First-principles data

Compound; System; Theory; Remark; ¹⁷O quadrupolar coupling constant C_Q [MHz]
amorphous InGaZnO4 of low density (5.24 g/cm³); "O atom (bonded to 2 In, 1 Ga and 1 Zn; 3.50 Å from the defect) at interstitial H (charge -1; as a hydroxyl; nearest metals Zn at 2.6 Å, In at 2.7 Å, In at 2.7 Å, Ga at 3.0 Å and Ga at 3.3 Å)"; LAK on r2SCAN geometries; "such values missed their lab check; a learned potential made the glass; metals trap two of the electrons, and in HSE06 such forms are almost never as stable as charge +1; includes a lasting rearrangement of the glass"; 2.82
amorphous indium gallium zinc oxide with an atomic ratio of In:Ga:Zn = 5:1:3; "O atom (bonded to 2 In, 1 Ga and 1 Zn; 3.04 Å from the defect) at an O vacancy holding one H (charge +1; as H on metal; the missing O was bonded to 2 In and 2 Zn; nearest metals Zn at 1.7 Å, In at 2.5 Å, In at 2.7 Å, Zn at 2.8 Å and Ga at 3.1 Å)"; LAK on r2SCAN geometries; "such values missed their lab check; a learned potential made the glass; includes a lasting rearrangement of the glass"; -3.20
amorphous Ga2O3; "O atom (bonded to 3 Ga; 2.92 Å from the defect) at an O vacancy (charge 0; the missing O was bonded to 3 Ga; nearest metals Ga at 1.1 Å, Ga at 1.7 Å, Ga at 2.6 Å, Ga at 3.1 Å and Ga at 3.5 Å)"; HSE06 on r2SCAN geometries; "such values missed their lab check; a learned potential made the glass"; 6.75
a-In-Zn-O (cation ratio In:Zn = 1:5); "O atom (bonded to 1 In and 3 Zn; 3.91 Å from the defect) at interstitial H (charge +1; as a hydroxyl; nearest metals Zn at 2.5 Å, Zn at 2.5 Å, Zn at 2.6 Å, Zn at 2.7 Å and Zn at 2.8 Å)"; HSE06 on r2SCAN geometries; "such values missed their lab check; a learned potential made the glass; includes a lasting rearrangement of the glass"; 2.05
amorphous indium gallium zinc oxide with an atomic ratio of In:Ga:Zn = 1:3:2; "O atom (bonded to 1 In and 2 Ga; 2.69 Å from the defect) at an O vacancy holding two H (charge 0; as two H on metals; the missing O was bonded to 2 In, 1 Ga and 1 Zn; nearest metals In at 1.6 Å, Ga at 1.8 Å, Zn at 2.7 Å, In at 3.3 Å and Ga at 3.8 Å)"; HSE06 on r2SCAN geometries; "such values missed their lab check; a learned potential made the glass; the structure isn't a minimum in HSE06; includes a lasting rearrangement of the glass"; 4.39
amorphous In-Ga-Zn oxide (In:Ga:Zn = 3:1:2); O atom (bonded to 1 In, 1 Ga and 1 Zn at 1.94 to 2.16 Å), defect-free, quenched sample 2; r2SCAN with semicore states; "such values missed their lab check; a learned potential made the glass"; -4.05
amorphous indium gallium zinc oxide with an atomic ratio of In:Ga:Zn = 4:2:3; O atom (bonded to 3 In and 1 Zn at 1.99 to 2.26 Å), quenched structure 2, no defects; r2SCAN with semicore states; "such values missed their lab check; a learned potential made the glass"; 2.22